Simulation summary

Calculations on the reaction Ru(PF3)* → Ru* + PF3* on Al-terminated RuAl(100) with harmonic transition-state theory on r2SCAN+rVV10//rev-vdW-DF2 (remark: the same calculation in rev-vdW-DF2 missed its lab check on barriers; an adsorbate has partly split) yield a log10 of the backward rate constant in site⁻¹ s⁻¹ at 300 °C and unit coverages of 2.3.
With a collision-limit estimate on r2SCAN-D4//PBE0-D3(BJ) with Lindemann falloff, we obtain for the gas-phase reaction AlH3(N(CH3)3) → AlH2(N(CH3)3) + H (remark: not checked against measurements) a log10 of the upper limit to the rate constant in s⁻¹ at 300 °C in 100 Pa of N2 of -14.9.
With r2SCAN, we obtain for the Br–vacancy complex in molybdenum (Mo) (Im-3m, #229) (Br coordinated by 14 Mo) (remark: not checked against measurements; the small cell strains the interstitial, raising its energy) a ZPE-uncorrected E_bind(Br_i–vacancy) with attraction taken as positive of 8.23 eV and a ZPE-corrected binding energy of interstitial bromine to the vacancy (positive for attraction) of 8.26 eV.
Calculations on the band of the symmetric N-H stretch of NH2 bonded to Si (4 modes per cell) at the reacting site before the step N-H* + HfCl4 → N-HfCl3* + HCl on (2×1)-reconstructed Si(100) surface with each dimer capped by one NH2 and one H and all NH2 on the same side of the row (supercell cross-section 1.2 nm²) with PBEsol (remark: not checked against measurements) yield an infrared intensity per cell for polarization perpendicular to the surface of 16 km/mol.
With PBEsol ΔSCF on r2SCAN+rVV10 geometries, we obtain for a Cl atom (in ClGe; bonded to Ge) of reacted GeCl4 (split into ClGe (on Ru) and 3 × Cl (on Ru)) on clean Ru(0001) surface (at a coverage of 0.99/nm²) (remark: its lab check passed, but had no case like this; other products may be lower; a charge-transfer final state, so the main line may lie higher) a Cl 2p3/2 core-electron binding energy (CEBE) from E_F on a scale anchored to one measured line of 198.31 eV.
Calculations on a silicon interstitial in 4H-silicon carbide (most stable geometry for each charge state) with r2SCAN (remark: not checked against measurements) yield a relaxation volume in charge state 0 of 15.4 Å³, a dE_f/dε for biaxial strain in the (001) plane, tension positive, q = 0 of -247 meV/%, a minimum ∂E_form/∂ε over orientations, uniaxial tension along [100] with lateral relaxation, charge state 0 of -139 meV/% and a rate of change of the formation energy with uniaxial-stress tensile strain along [100], q = 0, highest value over orientations of -20 meV/%.
Calculations on the O-atom transfer MoO2Br2(g) + CO(g) → MoOBr2(g) + CO2(g) with PW6B95-D3(BJ)//ωB97X-D3(BJ) (remark: the same calculation in ωB97M-V missed its lab check on activation energies) yield an activation enthalpy at 298 K relative to the separated reactants on the triplet surface of 233.5 kJ/mol.
Calculations on the aqueous cleavage of the Si-O bond of Si(CH2Cl)(OH)2-OSiH3 (a cluster model of a low-k film or a silane's monolayer) by HF with H3O⁺ (with 3 extra water molecules treated explicitly, 1 mol L⁻¹ preassembled etchant, via an associative pathway) with LC-ωPBE-D3(BJ)/SMD//B3LYP-D4 (remark: this method missed its lab check; in ωB97M-V/SMD it lies below a neighboring minimum, so is no barrier from that side) yield a ΔG‡(TS2, H transfer) measured from the separated reactants at 25 °C of 43.7 kJ/mol.
Calculations on the reaction P2* → 2 P* on Si-terminated tetragonal WSi2(112) with rev-vdW-DF2 (remark: the surface itself rearranges) yield a breaking P–P bond length in the transition state of 2.77 Å, an absolute value of the transition-state imaginary frequency, frozen slab of 132 cm-1, a net charge on the adsorbate at the saddle point (Bader partitioning) of -1.59 e and a ZPE difference between transition state and initial state of -0.02 eV.
Calculations on an In atom (bonded to 6 O; to 5 O without the defect; 3.68 Å from the defect) at interstitial H (charge -1; as H on metal; nearest metals In at 1.8 Å, In at 1.9 Å, Ga at 2.8 Å, Ga at 3.2 Å and In at 3.5 Å) in amorphous In-Ga oxide (In:Ga = 3:1) with LAK on r2SCAN geometries (remark: such values missed their lab check, which had only other elements; a learned potential made the glass; usually not the lowest form at this charge) yield a C_Q(¹¹⁵In) of 246 MHz.
Calculations on the gas-phase dissociation SnF4(py) → SnF4 + pyridine (py: pyridine) with ωB97M-V//ωB97X-D3(BJ) (remark: not checked against measurements) yield a dissociation energy at 0 K of 1.30 eV.
With r2SCAN+rVV10, we obtain for the reaction O(surface) + 2 HF(g) → 2 F(surface) + H2O(g) on pristine monoclinic HfO2(-111) slab after swapping 5.3 O atoms per nm² for 2 F atoms each (1.31 nm^2 surface supercell) (remark: not checked against measurements) an integral reaction energy at this coverage, averaged from zero coverage of -2.07 eV and a ΔE_r averaged over the coverage interval starting at 3.1 nm⁻² and ending at this coverage of -1.64 eV.
Calculations on the reaction Si-O + H2O → Si-OH + H-O of one molecule with one Si-O bond in amorphous Al2SiO5 (at one 1.61 Å bond picked for a low product, with the attacked Si bonded to 4 O, and the leaving O to 1 Si and 1 Al at an angle of 113° to the bond) with transition-state theory on r2SCAN+rVV10 (remark: not checked against measurements; a learned potential made the glass; other bonds change too; the highest of 2 saddles; includes the molecule's move from another atom, where it may react more easily; a higher saddle may lie on the way; no tunnelling or back reaction) yield a log10 prefactor (s⁻¹, incl. ZPE term, 25 °C) of 14.8, a log10 prefactor (s⁻¹, incl. ZPE term, 400 °C) of 13.9 and a log10 prefactor (s⁻¹, incl. ZPE term, 900 °C) of 13.7.
Calculations on SiH4* → SiH3* + H* on Ru/Si-terminated RuSi(110) with the CsCl structure with r2SCAN+rVV10//rev-vdW-DF2 (remark: the same calculation in rev-vdW-DF2 missed its lab check; it probably has a faster way to split) yield an activation energy from the adsorbed reactant of 0.44 eV and a saddle-point energy with respect to the gaseous reactant of -1.34 eV.
With transition-state theory on optB88-vdW//r2SCAN+rVV10, we obtain for tetrakis(dimethylamido)hafnium adsorbed on a full inhibitor layer of butylphosphonic acid (bound by BuPO3H2 + OH* → PC4H10O3* + H2O; 5.4 per nm²), less one molecule per cell, on amorphous Al2O3 with 7.2 OH/nm² (10 Pa gas pressure, 1.11 nm² cell) (remark: not checked against measurements; one patch of a glass that a learned potential made; the reference layer relaxed to a lower form; the slab has a lower form; with estimated vibrations) a log10 of the equilibrium fractional coverage by the intact molecule at 250 °C, ignoring reactions of -4.2.
Calculations on the ligand redistribution Al(CH3)2Cl(g) + SiCl4(g) → Al(CH3)Cl2(g) + SiCl3CH3(g) with CCSD(T)//ωB97X-D3(BJ) (remark: not checked against measurements) yield a Δ‡H at 298 K (singlet PES, referenced to separated reactants) of 93.7 kJ/mol.
Calculations on a short-circuited RhAl(110)/wurtzite AlN(0001)/RhAl(110) capacitor (monodomain ferroelectric 8 cation layers thick, CsCl-type RhAl constrained to its in-plane lattice, abrupt interfaces) with PBEsol with a finer k-mesh on r2SCAN+rVV10 geometries (remark: the same calculation in HSE06 missed its lab check; the electrode is strained by up to 6.4%; sensitive to the k-mesh) yield an n-type Schottky barrier with polarisation pointing away from the interface of 2.64 eV, a Schottky barrier for electrons Φ_Bn (P toward the contact) of 2.43 eV, a p-type Schottky barrier with polarisation pointing away from the interface of 1.57 eV and a φ_Bp at the interface where P points from the film into the electrode of 1.79 eV.
Calculations on the sodium–bismuth neutral-atom pair in isolation (lowest-energy spin-unrestricted solution found) with scalar-relativistic r2SCAN yield an expectation value of the total spin-squared operator S² at r = 2 Å of 2.01, an expectation value of the total spin-squared operator S² at r = 2.2 Å of 2.02, an expectation value of the total spin-squared operator S² at r = 2.4 Å of 2.02 and an expectation value of the total spin-squared operator S² at r = 2.6 Å of 2.02.
Calculations on a tantalum interstitial in ditungsten nitride (W2N) (I41/amd, #141) with r2SCAN (remark: not checked against measurements; the host's order may not be its lowest; the ideal crystal is unstable in this method; it pushes an atom of W off its site) yield a Ta defect formation energy (reference: elemental bulk Ta) of 7.77 eV.
Calculations on adsorbed layer of C atoms on Si-terminated tetragonal MoSi2(112) (cell cross-section 1.24 nm^2) with RPBE//rev-vdW-DF2 (remark: not checked against measurements; the surface itself rearranges; at best metastable in rev-vdW-DF2) yield an adlayer formation energy per adsorbate at 8.1/nm², with gaseous CH4 and H2 as reference states of 2.71 eV.
Calculations on diffusion of the Si vacancy in bulk Pnma NiSi with r2SCAN (remark: this method missed its lab check) yield a migration energy barrier of 0.96 eV.
With optB88-vdW//r2SCAN+rVV10, we obtain for tricarbonyl(2,3-dimethylbutadiene)ruthenium adsorbed on bare Pt(111) (1.07 nm² cell) (remark: not checked against measurements; its electronic state is in doubt; the adsorbed molecule has a nearly broken bond) an adsorption energy for molecular (undissociated) adsorption, negative if favourable of -2.44 eV.
Calculations on a surface Ti atom (bonded to H and 8 Si, and to C of the adsorbate; level with the adsorbate-free surface's top heavy atom) beside reacted Pt(MeCp)Me3 (split into C3H9Pt (on Si and Ti) and C6H7 (on Ti)) on TiSi2(001) (Strukturbericht C54, clean surface) (at a coverage of 0.64/nm²) with PBEsol ΔSCF on r2SCAN+rVV10 geometries (remark: its lab check passed, but had no case like this; the thin slab distorts; the surface is metastable, as it has a lower form; its calibration, in a metal, may not carry over; other products may be lower) yield a Ti 2p3/2 core-electron binding energy (CEBE) from E_F on a scale anchored to one measured line of 454.05 eV.
With r2SCAN-D4//PBE0-D3(BJ), we obtain for the gas-phase reaction NiCl2 + NH3 → NiCl(NH2) + HCl (remark: not checked against measurements) a heat of reaction at 298 K (ΔH, negative if exothermic) of 83.8 kJ/mol.
With CCSD(T)-corrected RPA+rSE//r2SCAN+rVV10, we obtain for the β-Si3N4(0001) surface bearing 6.0 NH2 and 6.0 NH per nm², with adsorbed AlCl3 (undissociated, 0.67 molecules/nm²) (remark: not checked against measurements; counts from the monomer, though the vapour can be largely dimers) a ΔE_ads (negative means binding) of -2.30 eV.
Calculations on the reaction AlH3Cl* → AlH2Cl* + H* on Al/Ni-terminated NiAl(110) with RPBE//rev-vdW-DF2 yield an activation energy from the adsorbed reactant of 0.05 eV.
Calculations on an adlayer of EtCp on Si-terminated IrSi(011) (axes b < a < c) (cell cross-section 1.57 nm^2) with r2SCAN+rVV10//rev-vdW-DF2 (remark: not checked against measurements) yield an adlayer formation energy per adsorbate at 0.6/nm², with gaseous CH4 and H2 as reference states of 6.42 eV, an adlayer formation energy per adsorbate at 1.3/nm², with gaseous CH4 and H2 as reference states of 6.40 eV, an adlayer formation energy per adsorbate at 1.9/nm², with gaseous CH4 and H2 as reference states of 6.42 eV, an adlayer formation energy per adsorbate at 2.5/nm², with gaseous CH4 and H2 as reference states of 6.41 eV, an adlayer formation energy per adsorbate at 3.2/nm², with gaseous CH4 and H2 as reference states of 6.69 eV and an adlayer formation energy per adsorbate at 3.8/nm², with gaseous CH4 and H2 as reference states of 6.98 eV.
With optB88-vdW//rev-vdW-DF2, we obtain for CH3NCH2 adsorbed on Si/Ti-terminated Ti5Si3(0001) (remark: the same calculation in rev-vdW-DF2 missed its lab check on binding energies; the program warned about an electronic state) a ΔG_ads (harmonic approximation, 200 °C, 10 Pa) of -1.44 eV, a ΔG_ads (harmonic approximation, 300 °C, 10 Pa) of -1.16 eV and a ΔG_ads (harmonic approximation, 400 °C, 10 Pa) of -0.88 eV.
Calculations on a Zn atom (bonded to 3 O; to 4 O without the defect; 2.39 Å from the defect) at an O vacancy holding one H (charge -1; as H on metal; the missing O was bonded to 2 Ga and 1 Zn; nearest metals Ga at 1.8 Å, Ga at 1.9 Å, Zn at 2.4 Å, Zn at 3.1 Å and Zn at 3.3 Å) in low-density a-InGaZnO4 model with ρ = 5.24 g·cm⁻³ with LAK on r2SCAN geometries (remark: such values missed their lab check; a learned potential made the glass; metals trap two of the electrons, and in HSE06 such forms are almost never as stable as charge +1) yield a ⁶⁷Zn quadrupolar coupling constant C_Q of 55.3 MHz.
With PBE0-D3(BJ)//ωB97X-D3(BJ), we obtain for the gas-phase reaction HfCp2Cl2 + Si(OH)(NH2)3 → Hf(OSi(NH2)3)CpCl2 + CpH (second reactant: a molecular model of a silanol on nitride; surface modeled: silicon nitride) (remark: not checked against measurements; another of the model's groups binds in the highest saddle, which may lie too low) a Δ‡H at 298 K (singlet PES, referenced to separated reactants) of 26.2 kJ/mol.
Calculations on titanium at the (001) twist boundary (Σ5) of fcc rhodium (dopant on Rh site, 1.38 dopant atoms/nm²) with LAK + Landauer transport (remark: the same calculation in r2SCAN missed its lab check on pure metals' clean boundaries; may not be converged) yield a ΔRA relative to the clean boundary of 0.046 fΩ m², an area-specific resistance of 0.421 fΩ m², a mean electron reflection probability of 50.3 % and a ballistic Landauer conductance per unit area of 1.193 ×10¹⁵ S/m².
With r2SCAN-D4/SMD//B3LYP-D4, we obtain for the aqueous-phase Si-Si bond-breaking reaction of HF with SiH2(OH)-Si(SiH3)(GeH3)2 (a model compound for SiGe) (1 M etchant, 3 more waters treated explicitly, associative channel) (remark: this method missed its lab check; in ωB97M-V/SMD it lies below a neighboring minimum, so is no barrier from that side) a free energy of the third activated complex (H transfer) relative to the sum of the individual reactant free energies at 25 °C of 38.5 kJ/mol.